As on Si's site next to As on Si's site in alpha-quartz SiO2 [P3221] (charge +1, spin 1/2, about C1 symmetry, nucleus: O with 1 Si at 1.64 Å and 1 As at 1.71 Å, 1.71 Å from the atom with the most spin) was studied in DD-PBE0 on HSE06 geometries (remark: this charge is never the stable one), where its ¹⁷O isotropic hyperfine coupling constant equals -34.0 MHz, its ¹⁷O dipolar hyperfine coupling T (A∥ = a_iso + 2T) equals -6.62 MHz, its ¹⁷O nuclear quadrupole coupling e²Qq/h equals -8.49 MHz and its net unpaired spin inside the atomic Voronoi polyhedron equals 0.031 electrons.
An O atom (bonded to 2 In and 1 Zn; 2.70 Å from the defect) at interstitial H (charge -1; as H on metal; nearest metals In at 2.0 Å, In at 2.0 Å, Zn at 2.4 Å, Zn at 2.9 Å and In at 3.1 Å) in a-InGaZnO4 (low density, 5.53 g/cc) was studied in LAK on r2SCAN geometries (remark: such values missed their lab check; a learned potential made the glass; usually not the lowest form at this charge), where its ¹⁷O quadrupole coupling C_Q (eQV_zz/h) equals 4.07 MHz.